r²SCAN+rVV10 run on NH₂/NH-terminated amorphous Si₃N₄ (4.3 NH₂/nm², 4.3 NH/nm²), reaction [C4H8O]* + Mo(CO)6 → [C4H8O]Mo(CO)5* + CO at a full inhibitor layer of butanal (bound by butanal → C4H8O*; 0.9 per nm²), 1.16 nm² surface unit cell (remark: not checked against measurements; a higher saddle may lie on the way; from a constrained structure, not a true saddle; its edge-sharing tetrahedra may be unusually reactive; one patch of a glass that a learned potential made; the slab has a lower form) finished: ETS relative to the separated reactants = 1.90 eV, activation energy Ea referenced to the adsorbed state = 2.49 eV
harmonic transition-state theory on optB88-vdW//rev-vdW-DF2 run on surface reaction CH₂C(C)C(CH)CH₂_ads → CH₂C(C)C(C)CH₂_ads + H_ads on single-crystal Ru(101̄5) (remark: the same calculation in rev-vdW-DF2 missed its lab check on barriers) finished: log10(k1/s⁻¹), forward step, T = 200 °C = 9.8, log10(k1/s⁻¹), forward step, T = 300 °C = 10.4, log10(k1/s⁻¹), forward step, T = 400 °C = 10.8, log10 of the site-normalized backward rate constant in s⁻¹ at unit coverages, 300 °C = 6.0
a collision-limit estimate on CCSD(T)//PBE0-D3(BJ) run on gas-phase reaction NbO(OtBu)3 → NbO(OtBu)2 + OtBu (remark: not checked against measurements) finished: log10 of an upper bound on the high-pressure rate constant in s⁻¹ at 200 °C = -31.0, log10 of an upper bound on the high-pressure rate constant in s⁻¹ at 300 °C = -21.9, log10 of an upper bound on the high-pressure rate constant in s⁻¹ at 400 °C = -15.5
r²SCAN-D4//ωB97X-D3(BJ) run on gaseous SiEt3, name: triethylsilicon (remark: not checked against measurements) finished: first vertical ionization energy = 7.09 eV, adiabatic ionization potential = 6.07 eV, vertical electron affinity = 0.22 eV, anion vertical detachment energy = 1.36 eV
rev-vdW-DF2 run on the reaction Al(Me-amd)(CH3)2* → Al(Me-amd)(CH3)* + CH3* on Al/Co-terminated CoAl(110), Me-amd: N,N'-dimethylacetamidinate finished: Al-C bond length in the transition state (breaking bond) = 3.37 Å, TS imaginary mode frequency with a frozen slab (absolute value) = 142 cm^-1, net charge on the adsorbate at the saddle point (Bader partitioning) = -0.04 e, ZPE correction to the forward barrier = -0.02 eV
PBE0-D3(BJ) on r²SCAN+rVV10 geometries run on a-HfSiO₄, over 5 realizations of a 108-atom cell (remark: a learned potential made the glass) finished: calculated Eg at Γ (median, tail states counted) = 6.60 eV
r²SCAN+rVV10 run on SiO₂ (amorphous, 4.1 surface OH per nm²), C atom (in C5H13O2Si; bonded to 2 H and 2 C) of the adsorbed product of the step O-H* + Si(nPr)(OMe)3 → O-Si(nPr)(OMe)2* + MeOH, at a coverage of 0.69/nm² (remark: one small patch, and a learned potential made the glass; the surface is metastable, as it has a lower form; the product may have lower forms) finished: carbon–hydrogen bond length = 1.09 Å, minimum C–C bond length = 1.52 Å, d_max(C–C) = 1.54 Å, z coordinate relative to the highest non-hydrogen atom of the slab without adsorbate = 2.6 Å
HSE06 on r²SCAN geometries run on amorphous phase of In-Ga-Zn-O with 1:1:2 cation stoichiometry, O atom (bonded to 1 Ga and 3 Zn; 3.40 Å from the defect) at an O vacancy (charge 0; the missing O was bonded to 2 In and 2 Zn; nearest metals Zn at 1.7 Å, In at 2.2 Å, In at 2.6 Å, Zn at 3.0 Å and Ga at 3.1 Å) (remark: such values missed their lab check; a learned potential made the glass) finished: ¹⁷O quadrupole coupling constant (C_Q) = 3.80 MHz
rev-vdW-DF2 run on net ALD reaction TiI₄(g) + 2 SiH₄(g) → TiSi₂(s) + 4 HI(g) + 2 H₂(g) (remark: this method missed its lab check, putting depositions too far uphill) finished: reaction energy (electronic) = 2.41 eV, Gibbs reaction energy at 200 °C, all gases at 1 bar each = 0.56 eV, Gibbs reaction energy at 300 °C, all gases at 1 bar each = 0.22 eV, Gibbs reaction energy at 400 °C, all gases at 1 bar each = -0.12 eV
rev-vdW-DF2 on r²SCAN+rVV10 geometries run on one Fe atom on free-standing graphene with a four-atom hole (one C and its three neighbours) whose 6 rim atoms each carry one H (remark: the same calculation in r2SCAN+rVV10 missed its lab check) finished: E_sheet + E_free atom − E_sheet+atom at the most stable site = 2.01 eV, ETS − E_free atom for penetration through the sheet = -1.26 eV, ΔE_min (ref. adatom on pristine sheet) = -1.46 eV, energy at the through-sheet saddle point with respect to an adatom on the defect-free sheet = -0.71 eV
rev-vdW-DF2//r²SCAN+rVV10 run on clean molybdenum (110) surface, reaction MoO2Cl2 → MoO2Cl* + Cl* at a full inhibitor layer of pyrrole (bound by pyrrole → C4H4N* + ½ H2; 4.6 per nm²), 1.54 nm² surface unit cell (remark: not checked against measurements; other bonds change too; the inhibitors move aside, over an unknown barrier) finished: energy of the adsorbed products relative to the separated reactants = -1.16 eV
PW6B95-D3(BJ)//ωB97X-D3(BJ) run on gas-phase abstraction Ir(MeCp)(cod) + H → Ir(cyclo[C(CH2)CHCHCHCH])(cod) + H2, cod: 1,5-cyclooctadiene (remark: the same calculation in ωB97M-V missed its lab check on transition metals' reaction enthalpies) finished: heat of reaction ΔH at 298 K = -55.3 kJ/mol
B2GP-PLYP-D3(BJ)//ωB97X-D3(BJ) run on the gas-phase dissociation SbH2I → SbH2 + I (remark: not checked against measurements) finished: bond dissociation energy (BDE) at 0 K = 2.11 eV
harmonic transition-state theory on optB88-vdW//rev-vdW-DF2 run on reaction between adsorbed Al(CH₃CH(CH₂)CH₃)2 and adsorbed RuCl₄ yielding Al(CH₃CH(CH₂)CH₃)2Cl and RuCl₃ adsorbates on aluminum-terminated RuAl(100) (remark: the same calculation in rev-vdW-DF2 missed its lab check on barriers; a bond is so stretched that an adsorbate may be little more than its pieces; the barrier may be too low, as DFT didn't follow the whole path) finished: log10 of the site-normalized backward rate constant in s⁻¹ at unit coverages, 300 °C = 4.2
scalar-relativistic PBE0 run on single gas-phase pair of neutral B and Br atoms, lowest-energy electronic solution found, vs. two non-interacting atoms (remark: not checked against measurements) finished: V(r = 0.125 Å) = 8359.1 eV, V(r = 0.15 Å) = 6030.7 eV, V(r = 0.2 Å) = 3447.7 eV, V(r = 0.25 Å) = 2183.7 eV, V(r = 0.3 Å) = 1494.6 eV, V(r = 0.35 Å) = 1061.1 eV
rev-vdW-DF2 run on C₂H₂ on CH₃C/Rh(111) at a precoverage of 4.0 CH₃C/nm², 1.01 nm² surface supercell finished: total net Bader charge summed over the adsorbate atoms = -0.35 e, adsorbate-induced work function change = -0.17 eV, top harmonic vibrational frequency of the adsorbed species = 3008 cm^-1
RPBE run on surface Si vacancy on Si-terminated TaSi₂(101̄2) (C40 structure), most stable termination, unreconstructed (remark: the same calculation in r2SCAN missed its lab check on pure metals' adatoms; a lower path may exist; uses lower magnetic states in which it wasn't relaxed; this ideal face wouldn't be stable in equilibrium) finished: hopping barrier across [010] = 1.47 eV, Q⊥ (E_f + Em) for diffusion perpendicular to [010], stoichiometric crystal at 300 °C = 2.21 eV
rev-vdW-DF2 run on decomposition of adsorbed Co(CH₂CHCH₂)(CO) to adsorbed Co(CH₂CHCH₂) and adsorbed CO on Co/Si-terminated CoSi(100) (remark: this method puts whole depositions too far uphill) finished: ΔrE for separately adsorbed species = -0.12 eV
LAK on r²SCAN geometries run on a-In-Ga-O (cation ratio In:Ga = 3:1), O atom (bonded to 4 In; 2.83 Å from the defect) at an O vacancy (charge 0; the missing O was bonded to 2 In and 1 Ga; nearest metals Ga at 1.6 Å, In at 2.0 Å, In at 2.6 Å, In at 2.9 Å and In at 3.7 Å) (remark: such values missed their lab check; a learned potential made the glass) finished: ¹⁷O quadrupole coupling constant (C_Q) = -1.97 MHz
transition-state theory on HSE06-D3(BJ)//r²SCAN+rVV10 run on H-terminated Ge(111) (one H per surface Ge atom), etch step (*Ge)3GeH + H2O(g) + NH3(g) → (*Ge)3Ge(OH) + H2(g) + NH3(g) (H2O replacing H, with NH3 as the proton's relay), 1.25 nm² supercell (remark: r2SCAN+rVV10 missed its lab check on barriers) finished: decadic logarithm of the barrier-crossing rate constant in s⁻¹ from the adsorbed state at 25 °C = -12.4, decadic logarithm of the barrier-crossing rate constant in s⁻¹ from the adsorbed state at 250 °C = -2.7, decadic logarithm of the barrier-crossing rate constant in s⁻¹ from the adsorbed state at 600 °C = 2.5
scalar-relativistic r²SCAN run on single gas-phase pair of neutral Mn and Sr atoms, spin treatment: unrestricted, state: lowest found finished: spin-squared expectation value ⟨S²⟩ at 2 Å = 4.28, spin-squared expectation value ⟨S²⟩ at 2.2 Å = 4.67, spin-squared expectation value ⟨S²⟩ at 2.4 Å = 5.02, spin-squared expectation value ⟨S²⟩ at 2.6 Å = 9.16, spin-squared expectation value ⟨S²⟩ at 2.8 Å = 9.26, spin-squared expectation value ⟨S²⟩ at 3 Å = 9.34
ωB97M-V/SMD//B3LYP-D4 run on fourth transition state in the aqueous cleavage of the Si-N bond of SiF3-N(SiH3)2 (a cluster model of silicon nitride) by water (helped by NH4⁺), 3 further explicit waters, etchant at 1 mol/L, associative path; at this point: Si-N breaks finished: Si–N(leaving group) Wiberg bond index = 0.25, IAO net charge q(Si) of the central atom = 2.03 e, intrinsic atomic orbital (IAO) charge of the departing nitrogen = -1.13 e
HSE06 run on zinc-blende SiGe in F-43m, vacancy of Ge next to interstitial F, an ordered alloy, charge -2, spin 1/2, about Cs symmetry, nucleus: Si with 4 Ge at 2.40 Å, 6.13 Å from the atom with the most spin, mean of 2 alike (remark: the isotropic part lacks core polarization) finished: A_iso(²⁹Si) = -11.2 MHz, b(²⁹Si) (A∥ = a + 2b) = -1.21 MHz
RPBE on rescaled r²SCAN geometries run on hexagonal Pd₂Si (dipalladium silicide) in P6̄2m, interstitial nitrogen, energetically favored site, nitrogen surrounded by 2 Si, supplied by NH₃ decomposition giving off H₂ (remark: not checked against measurements) finished: dissolution energy neglecting zero-point vibrations = 3.05 eV, impurity solution energy after r2SCAN zero-point correction = 2.61 eV
PBE0-D3(BJ)//ωB97X-D3(BJ) run on gaseous Ni(EtCp)⁺, triplet, cation of: (ethylcyclopentadienyl)nickel (remark: the singlet is spin-contaminated, so the true gap is probably about twice this; a ground state's spin is unsure) finished: E(singlet) − E(triplet) = 0.34 eV
HSE06 + Boltzmann transport with a constant mean free path run on Pt3Si in Pnma, r2SCAN structure, axes c < a < b (remark: not checked against measurements) finished: relative resistivity change in a transverse magnetic field (orbital effect, averaged over three axes, B times mean free path of 100 T nm) = 4.5 %, relative resistivity change in a transverse magnetic field (orbital effect, averaged over three axes, B times mean free path of 1000 T nm) = 100 %, longitudinal orbital magnetoresistance Δρ/ρ at Bℓ = 100 T nm, averaged over three axes = 2.8 %, longitudinal orbital magnetoresistance Δρ/ρ at Bℓ = 1000 T nm, averaged over three axes = 42 %
r²SCAN-D4//PBE0-D3(BJ) run on gas-phase reaction As(NMe2)3 + H2O → As(NMe2)2(OH) + HNMe2 (remark: not checked against measurements) finished: heat of reaction at 298 K (ΔH, negative if exothermic) = -21.4 kJ/mol
HSE06+D3(BJ)//r²SCAN+rVV10 run on Mo6 cluster adsorbed on clean AlN(101̄0), adsorption only, no surface reaction (remark: the same calculation in r2SCAN+rVV10 missed its lab check; a larger cell may hold a lower, longer shape; the program warned about an electronic state; the flat form isn't level) finished: energy of the heaped or upright form less the flat-lying form = 1.01 eV
HSE06 on r²SCAN geometries run on a-In-Ga-O (cation ratio In:Ga = 1:5), O atom (bonded to 1 In and 2 Ga; 3.97 Å from the defect) at an O vacancy holding one H (charge +1; as H on metal; the missing O was bonded to 3 Ga; nearest metals Ga at 2.0 Å, Ga at 2.2 Å, Ga at 2.7 Å, Ga at 3.0 Å and Ga at 3.3 Å) (remark: such values missed their lab check; a learned potential made the glass; includes a lasting rearrangement of the glass) finished: ¹⁷O quadrupole coupling constant (C_Q) = 5.91 MHz
transition-state theory on r²SCAN+rVV10 with PBEsol's prefactor run on a single W adatom on one layer of pseudomorphic Ag on Pt(111) (remark: not checked against measurements; the program warned about an electronic state; the slab's magnetism may be an artefact; the added element's arrangement is assumed; only a scale, as the barrier is under 3 kT) finished: surface-diffusion hop rate per path, lowest-barrier direction, 25 °C = 6.1e+10 s⁻¹, surface-diffusion hop rate per path, lowest-barrier direction, 100 °C = 1.1e+11 s⁻¹, surface-diffusion hop rate per path, lowest-barrier direction, 250 °C = 2.2e+11 s⁻¹, surface-diffusion hop rate per path, lowest-barrier direction, 400 °C = 3.3e+11 s⁻¹
r²SCAN+rVV10 run on wurtzite AlN co-doped with Mg (12.5% of cation sites) and Si (12.5% of cation sites), zero pressure, one Al₃₆Mg₆Si₆N₄₈ SQS finished: average Bader charge per Al atom = 2.50 e, average Bader charge per Si atom = 3.15 e, average Bader charge per Mg atom = 1.69 e, average Bader charge per N atom = -2.48 e
DD-r²SCAN run on baddeleyite-type hafnium(IV) oxide, nitrogen substituting for oxygen, 4-coordinate O site, mean O–Hf bond length 2.20 Å, spin-only moments 1 μB (charge 0) and 0 μB (charge -1), charge 0 in a higher-lying local minimum (remark: one charge is never the lowest (negative U)) finished: generalized coordinate change ΔQ, charge states 0/-1 = 3.17 amu^½ Å, maximum atomic displacement between charge states 0 and -1 = 0.17 Å